[ωB97M-V/SMD//B3LYP-D4] the second transition state in the aqueous cleavage of the Si-N bond of Si(NH2)2F-NHSiH3 (a cluster model of silicon nitride) by NH2OH (by its O), 3 further explicit waters, etchant at 1 mol/L, associative path; at this point: H transfer: Si-N WBO (bond to leaving group) = 0.74, IAO partial charge of the central Si = 1.79 e, intrinsic atomic orbital (IAO) charge of the departing nitrogen = -1.18 e
[ωB97M-V/SMD//B3LYP-D4] the third transition state in the aqueous cleavage of the Si-N bond of SiF3-NHSiH3 (a cluster model of silicon nitride) by HF2⁻, 3 further explicit waters, etchant at 1 mol/L, associative path; at this point: Si-O forms: Si-N WBO (bond to leaving group) = 0.50, IAO partial charge of the central Si = 2.04 e, intrinsic atomic orbital (IAO) charge of the departing nitrogen = -0.98 e, WBI of the forming Si–O bond = 0.04
[ωB97M-V/SMD//B3LYP-D4] fourth transition state in the aqueous cleavage of the Si-N bond of Si(OH)3-NHSiH3 (a cluster model of silicon nitride) by F⁻, 3 further explicit waters, etchant at 1 mol/L, associative path; at this point: Si-N breaks: Si-N WBO (bond to leaving group) = 0.21, IAO partial charge of the central Si = 1.88 e, intrinsic atomic orbital (IAO) charge of the departing nitrogen = -0.97 e
[ωB97M-V/SMD//B3LYP-D4] second intermediate in the H₃PO₄-assisted hydrolysis of the Si–N bond of Si(NH₂)(OH)₂-NHSiH₃ (silicon nitride cluster model) in aqueous solution, 3 further explicit waters, etchant at 1 mol/L, associative path; at this point: adduct: Si-N WBO (bond to leaving group) = 0.69, IAO partial charge of the central Si = 1.81 e, intrinsic atomic orbital (IAO) charge of the departing nitrogen = -1.16 e
[ωB97M-V/SMD//B3LYP-D4] fourth intermediate in the aqueous cleavage of the Si-N bond of Si(NH2)2F-N(SiH3)2 (a cluster model of silicon nitride) by acid hydrolysis with H3O⁺, 3 further explicit waters, etchant at 1 mol/L, associative path; at this point: adduct: Si-N WBO (bond to leaving group) = 0.64, IAO partial charge of the central Si = 1.80 e, intrinsic atomic orbital (IAO) charge of the departing nitrogen = -1.33 e
[ωB97M-V/SMD//B3LYP-D4] TS3 for Si–N cleavage in Si(NHSiH₃)F₂-NHSiH₃ (Si3N4 cluster model) by OH⁻ in water, 3 further explicit waters, etchant at 1 mol/L, associative path; at this point: Si-N breaks and H transfer: Si-N WBO (bond to leaving group) = 0.35, IAO partial charge of the central Si = 1.86 e, intrinsic atomic orbital (IAO) charge of the departing nitrogen = -0.95 e
[ωB97M-V/SMD//B3LYP-D4] the fourth transition state in the aqueous cleavage of the Si-N bond of Si(NH2)3-NHSiH3 (a cluster model of silicon nitride) by HF2⁻, 3 further explicit waters, etchant at 1 mol/L, associative path; at this point: Si-N breaks: Si-N WBO (bond to leaving group) = 0.10, IAO partial charge of the central Si = 1.84 e, intrinsic atomic orbital (IAO) charge of the departing nitrogen = -1.02 e
[ωB97M-V/SMD//B3LYP-D4] fourth transition state in the aqueous cleavage of the Si-N bond of Si(NH2)3-NHSiF3 (a cluster model of silicon nitride) by water (helped by H3PO4), 3 further explicit waters, etchant at 1 mol/L, associative path; at this point: H transfer: Si-N WBO (bond to leaving group) = 0.47, IAO partial charge of the central Si = 1.74 e, intrinsic atomic orbital (IAO) charge of the departing nitrogen = -1.06 e